[r²SCAN] TmLuS3 [No. 146]: density = 5.87 g/cm³, energy above competing phases = 17 meV/atom